First-principles data

We ran DFT (PBEsol) on CoLa$_{2}$ (R$\bar{3}$m, #166) and found that its density of states within about 0.4 eV of the Fermi energy is 0.961 states/eV per atom. We ran rev-vdW-DF2 on AlZr$_{3}$C$_{2}$ MAX phase and found that its density of states within about 0.4 eV of the Fermi energy is 0.307 states/eV per atom. When Sb substituting for Ti in C54 TiSi2 (Fddd) (1 in 12) is calculated with HLE17, the density of states within about 0.4 eV of the Fermi energy is 0.431 states/eV per atom. We ran DFT-LDA on a neutral copper-site vacancy in Ni$_{2}$Cu$_{2}$Ca$_{3}$As$_{4}$ (P$\bar{3}$m1, #164) (33-atom simulation cell) and found that its density of states within about 0.4 eV of the Fermi energy is 0.430 states/eV per atom. When a neutral carbon-site vacancy in a sheet of Ti$_{2}$CF$_{2}$ (45-atom simulation cell) is calculated with DFT-LDA, the density of states within about 0.4 eV of the Fermi energy is 0.413 states/eV per atom. We ran r²SCAN+SOC on Hf8Ga2C3N3 (P-3m1) and found that its density of states within about 0.4 eV of the Fermi energy is 0.224 states/eV per atom. We ran vdW-DF-C09 on Al$_{3}$Au$_{2}$IrZrHf$_{2}$ (Amm2, #38) and found that its density of states within about 0.4 eV of the Fermi energy is 0.565 states/eV per atom. When europium on the calcium site in CuAuLaCa (F$\bar{4}$3m, #216) (1 out of 8) is calculated with WC, the density of states within about 0.4 eV of the Fermi energy is 0.784 states/eV per atom, the near-E$_{F}$ spin polarization is 14.93 %, the net spin magnetic moment per cell is 7.02 Bohr magnetons and the maximum spin magnetic moment on a single atom is 6.715 Bohr magnetons. When D019 Ti3In (P63/mmc) is calculated with WC, the density of states within about 0.4 eV of the Fermi energy is 1.298 states/eV per atom. When a neutral silver-on-lead antisite defect in PbAgCs$_{2}$Cl$_{6}$ (I4/m, #87) (40-atom simulation cell) is calculated with DFT-LDA, the density of states within about 0.4 eV of the Fermi energy is 0.216 states/eV per atom. We ran DFT (PBEsol) on a neutral nitrogen-on-carbon antisite defect in Nb$_{2}$Hf$_{2}$CN$_{3}$ (P2/m, #10) (32-atom simulation cell) and found that its density of states within about 0.4 eV of the Fermi energy is 0.379 states/eV per atom. We ran r²SCAN+D3(BJ) on Ta2W2S5Se3 (P3m1) and found that its density of states within about 0.4 eV of the Fermi energy is 0.329 states/eV per atom. We ran r²SCAN+SOC on Pd$_{17}$TaTi$_{9}$ (I4mm, #107) and found that its density of states within about 0.4 eV of the Fermi energy is 0.666 states/eV per atom. We ran OFR2 on antimony on the lead site in NbTiPb$_{2}$O$_{6}$ (P4/mmm, #123) (1 out of 8) and found that its density of states within about 0.4 eV of the Fermi energy is 0.333 states/eV per atom. We ran HSE03 on Mo3Pd2N (P4132) and found that its density of states within about 0.4 eV of the Fermi energy is 0.426 states/eV per atom. When a neutral Pt vacancy in Ir3PtGe4 (Pm) (32-atom cell) is calculated with DFT (PBEsol), the density of states within about 0.4 eV of the Fermi energy is 0.368 states/eV per atom.